DFT results

| formula | case | functional | remark | Fermi level position above the ZnO VBM where the stable charge state changes between +1 and -1 [eV] |
|---|---|---|---|---|
| interstitial H near the interface of amorphous Al2O3 on ZnO(11-20) | 4.2 Å into the amorphous Al2O3 from interface 2, bonded to 1 O at charge +1, bonded to 1 Al at charge -1 | TASK | one site in one model; one charge is only metastable; includes a wider rearrangement of the stack; not converged with the cell's size; the same calculation in HSE06 missed its lab check | 3.13 |